First-principles data

[r2SCAN0] O6SbTeTl (P312): theoretical band gap = 4.29 eV
[WC] As2BaIr2 (I4/mmm): theoretical band gap = 0.00 eV